Computed values

Crystal & Symmetry & Case & Theory & Remark & Result \\
\hline
bare Rh(111) & - & ordered monolayer of the phosphonic acid C6H7O3P (R-PO(OH)2 → RPO3* + H2, R = phenyl) & BEEF-vdW on rev-vdW-DF2 geometries & not checked against measurements; a small difference, which magnifies errors & ΔE$_{rxn}$ per additional molecule for a coverage change from 3.22 to 4.02 nm⁻² (exothermic if negative) -0.9 eV; ΔE$_{rxn}$ per additional molecule for a coverage change from 4.02 to 4.60 nm⁻² (exothermic if negative) 1.4 eV \\
gaseous SiH2Me & - & name: dihydrido(methyl)silicon & binary-encounter-Bethe (BEB) theory on G0W0 levels//ωB97X-D3(BJ) & not checked against measurements & total cross section for ionization by electron impact at 70 eV 7.73 Å²; total cross section for ionization by electron impact at 100 eV 7.22 Å²; total cross section for ionization by electron impact at 200 eV 5.40 Å²; total cross section for ionization by electron impact at 500 eV 3.02 Å²; total cross section for ionization by electron impact at 1000 eV 1.80 Å² \\
amorphous InGaZnO$_{4}$ with 6.9 OH/nm² & - & band of the O-H stretch of OH bonded to Ga (one mode per cell) at the reacting site before the step O-HfCl3* + H2O → O-HfCl2(OH)* + HCl (earlier: HfCl4 binds at O-H and loses Cl as HCl), 1.2 nm² supercell & PBEsol & such values missed their lab check in r2SCAN+rVV10; one small patch, and a learned potential made the glass; other bonds also changed, which the equation doesn't show & harmonic frequency 3704 cm⁻¹ \\
α-quartz SiO2(10-10) with 7.6 vicinal silanols per nm² & - & ordered monolayer of the silanetriol C10H7F17O3Si (O-H* + R-Si(OH)3 → O-Si(OH)2R* + H2O, R = 1H,1H,2H,2H-perfluorodecyl), grafting density 3.82 molecules/nm², 1 per simulation cell & r2SCAN+rVV10 on rev-vdW-DF2 geometries & this kind of calculation missed its lab check; such changes were mostly too negative; the silanes aren't cross-linked & ΔWF upon coating (vacuum-level offset, band bending not included) 2.10 eV \\
an extra Ag atom in amorphous In2O3 & - & charge +2, mean over cells' lowest sites & r²SCAN & this method missed its lab check; a learned potential made the glass & nearest-neighbor distance of Ag 2.14 angstrom \\
reaction ScBr$_{3}$(g) + 5/6 Si$_{3}$H$_{8}$(g) → ScSi(s) + 3/2 SiBr$_{2}$(g) + 10/3 H$_{2}$(g), per ScBr$_{3}$ consumed & - & - & rev-vdW-DF2 & this method missed its lab check, putting depositions too far uphill & electronic energy of reaction 1.97 eV; reaction free energy ΔG(T = 200 °C, p$_{i}$ = 1 bar for each gas) 0.33 eV; reaction free energy ΔG(T = 300 °C, p$_{i}$ = 1 bar for each gas) 0.03 eV; reaction free energy ΔG(T = 400 °C, p$_{i}$ = 1 bar for each gas) -0.28 eV \\
Fe-doped layered hexagonal AlN (16.7% of cation sites, layers held flat) & - & zero stress, one Al$_{40}$Fe$_{8}$N$_{48}$ special quasirandom structure (SQS) & LDA & not checked against measurements; an electronic state is unsure & energy relative to the wurtzite phase 76.0 meV per formula unit \\
clean tungsten (110) surface & - & ordered monolayer of the carboxylic acid C8H8O2 (R-COOH → RCOO* + ½ H2, R = benzyl) & optB88-vdW on rev-vdW-DF2 geometries & not checked against measurements; a small difference, which magnifies errors; at one density or more, a carboxylate has bent over, and binds through its carbon too & ΔE$_{rxn}$ per additional molecule for a coverage change from 4.04 to 4.72 nm⁻² (exothermic if negative) -2.9 eV \\
CH$_{3}$CH$_{2}$I(ads) → C$_{2}$H$_{5}$(ads) + I(ads) on Ru(0001) with 1.3 nm⁻² of preadsorbed hexafluoroacetylacetonate & - & 1.59 nm² cell, hfac: hexafluoroacetylacetonate & harmonic transition-state theory on rev-vdW-DF2 & this method missed its lab check on clean surfaces' barriers; further bonds break past the saddle & lg(k$_{fwd}$/s⁻¹) at 200 °C 11.0; lg(k$_{fwd}$/s⁻¹) at 300 °C 11.3; lg(k$_{fwd}$/s⁻¹) at 400 °C 11.5; log10 k$_{b}$ (s⁻¹ per site, unit coverages) at 300 °C -1.6 \\
amorphous InGaZnO_x (In/Ga/Zn molar ratio 2/1/3) & - & Zn atom (bonded to 4 O; 3.09 Å from the defect) at two interstitial H from a split H2 (charge 0; as one H on metal and a hydroxyl; the metals nearest to either H are Zn at 1.7 Å, Zn at 1.8 Å, Zn at 2.2 Å, In at 2.6 Å and In at 2.8 Å) & r²SCAN & not checked against measurements; a learned potential made the glass; with the core hole its sign may differ & initial-state Zn 1s core-level binding energy shift relative to the Zn average in the defect-free film 0.02 eV; initial-state Zn 1s core-level binding energy shift relative to the same atom in the defect-free structure 0.01 eV \\
baddeleyite (zirconium oxide) & - & Nb$_{Zr}$-O$_{i}$ associate, charge 0, spin 1/2, about C1 symmetry, nucleus: Nb with 7 O at 1.92 to 2.39 Å, part of the defect, 3.72 Å from the atom with the most spin & HSE06 & transition-metal guests' couplings missed their lab check; this charge is never the stable one & smallest-magnitude principal value of the ⁹³Nb hyperfine tensor -0.09 MHz; intermediate-magnitude principal value of the ⁹³Nb hyperfine tensor 0.62 MHz; principal component of A(⁹³Nb) with the largest absolute value -0.66 MHz; core-polarisation contribution to A$_{iso}$(⁹³Nb) 0.04 MHz \\
clean Ge(100)-p(2×2) with buckled dimers & - & S atom (bonded to 2 C) of intact adsorbed thiophene, surface concentration Γ = 0.78 nm⁻² & r2SCAN on r2SCAN+rVV10 geometries & less sure, as electrons probably drifted into a level that the hole pulls down & Bader atomic charge q(S) in the core-hole final state, hole charge counted -0.01 e; Bader electrons gained by the adsorbate upon core-hole creation (overestimates the charge transfer) 0.47 \\
the reaction Ru(C6H6)(chd)(g) + Al(CH3)3(g) → RuAl(s) + 37/18 C6H6(g) + 8/3 CH4(g) & - & chd: 1,3-cyclohexadiene & r2SCAN+rVV10//rev-vdW-DF2 & this method missed its lab check, putting depositions too far uphill & electronic energy of reaction -4.06 eV; reaction free energy ΔG(T = 200 °C, p$_{i}$ = 1 bar for each gas) -5.50 eV; reaction free energy ΔG(T = 300 °C, p$_{i}$ = 1 bar for each gas) -5.79 eV; reaction free energy ΔG(T = 400 °C, p$_{i}$ = 1 bar for each gas) -6.08 eV \\
Si(111) with a full monolayer of H, one bound to each top Si atom & - & F atom (bonded to Ta; F-Ta 1.88 Å; one of 4 alike) of intact adsorbed TaF5, surface concentration Γ = 0.87 nm⁻² & HSE06 ΔSCF on r2SCAN+rVV10 geometries & not checked against measurements & core-level F 1s binding-energy shift relative to F bonded to Ta in gaseous TaF$_{5}$, a mean over 5 such atoms -2.61 eV \\
amorphous Al$_{2}$O$_{3}$ with 7.2 OH groups/nm² & - & surface O atom (bonded to Al, and to Hf of the adsorbate; level with the adsorbate-free surface's top heavy atom) beside reacted Hf(NEt2)4 (turned into C16H41HfN4 (with H from the slab, on O)), surface concentration Γ = 0.45 nm⁻² & r2SCAN+rVV10 & one small patch, and a learned potential made the glass; the surface is metastable, as it has a lower form; other products may be lower & O-Al bond distance 1.72 angstrom; length of the O-Hf bond to the adsorbed species 1.93 angstrom \\
β-Si$_{3}$N$_{4}$(0001) with 6.0 × 10¹⁴ F/cm² and 6.0 × 10¹⁴ NH/cm² & - & etch step (*N)2SiF2 + CHF3(g) → (*N)SiF3 + *N(CHF2) (CHF3 breaking the Si-N back bond; once the site has reacted with 1 HF; the site also has a dative bond to *NH2), 1.50 nm² supercell & transition-state theory on rev-vdW-DF2//r2SCAN+rVV10 & r2SCAN+rVV10 missed its lab check on barriers & common logarithm of the rate in s⁻¹ per empty site for crossing the barrier from the gas at 1 Torr and 25 °C -38.8; common logarithm of the rate in s⁻¹ per empty site for crossing the barrier from the gas at 1 Torr and 250 °C -21.7; common logarithm of the rate in s⁻¹ per empty site for crossing the barrier from the gas at 1 Torr and 600 °C -12.4; log10 of the elementary-step rate constant in s⁻¹ from the adsorbed state at T = 25 °C -31.3; log10 of the elementary-step rate constant in s⁻¹ from the adsorbed state at T = 250 °C -13.0 \\
a-InGaZnO (In:Ga:Zn = 3:2:1) with one O atom replaced by Cl & - & averaged over sites & HSE06 & a learned potential made the glass; not checked against measurements & ΔE$_{rxn}$ of O vacancy filling (½Cl$_{2}$ reference, charge +2 → +1, E$_{F}$ = E$_{C}$, negative when favored) -1.95 eV \\
near-interface Ge vacancy in SiO$_{2}$/Ge(001) & - & 0.8 Å into the Ge from interface 1, at a site bonded to 2 Ge + 2 O & TASK & one site in one model; includes a wider rearrangement of the stack; the carrier is trapped on other atoms nearby; not converged with the cell's size; the same calculation in HSE06 missed its lab check & energy of the 0/-1 charge transition level above the valence-band maximum of germanium 0.11 eV \\
single Zn adatom on clean NiAl(110) & - & - & RPBE & the same calculation in r2SCAN+rVV10 missed its lab check on barriers & activation energy for adatom hopping along the easiest direction 0.224 eV; activation energy for adatom hopping in the second easiest direction 0.383 eV \\
orthorhombic nickel monosilicide & #62 & random substitution of silicon by sulfur, Si-site fraction 12%, overall site fraction 6.2/100, no phonons, direction-averaged & LDA + Kubo-Greenwood on PBEsol geometries & - & residual electrical resistivity 70.9 μΩ cm; residual resistivity per unit defect concentration 11 μΩ cm per % of sites \\
2H-molybdenum diselenide & - & Li$_{Mo}$ & r2SCAN+rVV10 & - & Bader charge of the Li atom in charge state +1 0.87 e; Bader charge of the Li atom in charge state 0 0.87 e; Bader charge of the Li atom in charge state -1 0.87 e; Bader charge of the Li atom in charge state -2 0.87 e \\
aqueous acid attack by H$_{3}$O⁺ on cluster-modeled SiO$_{2}$ (SiF$_{3}$-OSiH$_{3}$) with hydrolytic Si-O bond rupture & - & 4 added explicit waters, c(etchant) = 1 mol/L, along the associative path & ωB97M-V/C-PCM//B3LYP-D4 & this method missed its lab check; probably too high, as the hydronium must stay beside the bond & free energy of the pre-reaction complex with respect to the isolated reactants at 25 °C 33.8 kJ/mol; Gibbs free energy of the first transition state (Si-O bond formation) relative to the separated reactants at 25 °C 52.9 kJ/mol; Gibbs free energy of the first intermediate (adduct) relative to the separated reactants at 25 °C 51.1 kJ/mol; relative Gibbs energy of TS2 (2 H transfers, 25 °C, separated reactants = 0) 68.6 kJ/mol; Gibbs free energy of the second intermediate (adduct) relative to the separated reactants at 25 °C 53.5 kJ/mol; Gibbs energy ΔG of the Si–O bond-breaking transition state TS3 at 25 °C referenced to infinitely separated reactants 59.0 kJ/mol \\
the reaction Co(CO)3(NO)* → Co(CO)2(NO)* + CO* on Si-terminated CoSi2(111) precovered with 5.4 Co per nm² & - & 1.12 nm² cell & RPBE//rev-vdW-DF2 & no saddle was found on the path; it binds differently on the clean surface; the clean surface's value is doubtful & change in peak energy of the proposed reaction pathway from the clean surface, both referenced to the gas phase -2.37 eV \\
alpha-arsenic(III) selenide & - & Re$_{As}$, 4e position, CN = 3 (Se), average neighbour distance 2.43 Å & HSE06 & - & closest rhenium–arsenic distance, charge state -1 2.41 angstrom; off-center distance of the Re dopant, charge state -1 0.74 angstrom \\
F-43m AlP host with silicon incorporated at 3.12% of the aluminum lattice positions (7.6×10²⁰ cm⁻³) & - & neutral dopants arranged periodically, fixed undoped r2SCAN cell, without spin-orbit interaction & r²SCAN & not checked against measurements & Fermi energy E$_{F}$ above the conduction-band minimum (CBM) 0.324 eV \\
Al atom dissolved interstitially in amorphous MgAl$_{2}$O$_{4}$ & - & charge state 0, averaged over cells & r2SCAN+rVV10 on r2SCAN geometries & not checked against measurements; a learned potential made the glass; a lower path may be missing & barrier for 10 Å migration out of its deepest site 2.07 eV \\
amorphous In-Ga-O with In:Ga = 1:5 & - & Ga atom (bonded to 5 O; 2.77 Å from the defect) at interstitial H (charge +1; as a hydroxyl; nearest metals Ga at 2.5 Å, Ga at 2.6 Å, In at 2.8 Å, Ga at 2.8 Å and In at 2.9 Å) & r²SCAN & such values missed their lab check; a learned potential made the glass & ⁷¹Ga quadrupole coupling C_Q (eQV_zz/h) 14.0 MHz; EFG asymmetry parameter η 0.61 \\
solid Fe(C14H15)(C5Me5) (C14H15 has SMILES Cc1c2c(c(C)[c-]3cccc13)CCC2) & - & molecular crystal, space group P-1, 2 formula units per primitive cell & r2SCAN+rVV10//rev-vdW-DF2 & the same calculation in rev-vdW-DF2 missed its lab check on differences between like compounds & sublimation energy at 0 K without ZPE 142.2 kJ/mol; latent heat of sublimation at 298 K 137.7 kJ/mol \\
orthorhombic titanium disilicide & #70 & free-standing [001] NW (diameter 1.28 nm), axes chosen so that a < b < c, 78-atom Ti$_{26}$Si$_{52}$ repeat unit, axial transport at 300 K & PBEsol on rescaled r2SCAN geometries & not checked against measurements; partly reconstructed from the ideal cut; functionals differ widely on its moments; very sensitive to the Fermi level & ballistic electrical conductance for a chemical potential shift of -0.2 eV 2.04 G₀; ballistic electrical conductance for a chemical potential shift of -0.1 eV 1.62 G₀; ballistic electrical conductance for a chemical potential shift of +0.1 eV 1.92 G₀; ballistic electrical conductance for a chemical potential shift of +0.2 eV 2.29 G₀ \\
NbI$_{5}$ + SiH$_{2}$Cl$_{2}$ → NbHI$_{4}$ + SiHCl$_{2}$I (gas-phase ligand exchange) & - & - & transition-state theory with Eckart tunneling on ωB97M-V//ωB97X-D3(BJ) & not checked against measurements & base-10 logarithm of the limiting high-pressure rate constant k$_{∞}$ in cm³ molecule⁻¹ s⁻¹ at 100 °C -24.7; base-10 logarithm of the limiting high-pressure rate constant k$_{∞}$ in cm³ molecule⁻¹ s⁻¹ at 200 °C -22.8; base-10 logarithm of the limiting high-pressure rate constant k$_{∞}$ in cm³ molecule⁻¹ s⁻¹ at 300 °C -21.6; base-10 logarithm of the limiting high-pressure rate constant k$_{∞}$ in cm³ molecule⁻¹ s⁻¹ at 400 °C -20.7 \\
tetragonal AlGaSb$_{2}$ & #115 & Ir$_{Al}$, alloy with an ordered atomic arrangement & DD-RSH-CAM & a lower state may be missing & zero-phonon line energy E$_{ZPL}$ for capture of a hole by the defect with charge -1 0.75 eV; lattice reorganization energy λ (h⁺ capture, initial q = -1) 0.14 eV; average phonon energy ⟨ħω⟩ for hole trapping at a defect of charge -1 17 meV; lower limit of the Huang-Rhys parameter for hole capture at q = -1 8.1; classical barrier for nonradiative hole capture in charge state -1 0.70 eV; emission peak energy for radiative hole capture in charge state -1 0.62 eV \\
bare tetragonal SrTiO3(001), TiO2-ended & - & ordered monolayer of the phosphonic acid C12H27O3P (R-PO(OH)2 → RPO3H* + H*, R = dodecyl, H* on a surface anion), 2.2 molecules per nm², 2 per cell & BEEF-vdW on rev-vdW-DF2 geometries & this kind of calculation missed its lab check; such changes were mostly too negative & ΔWF upon coating (vacuum-level offset, band bending not included) -0.63 eV \\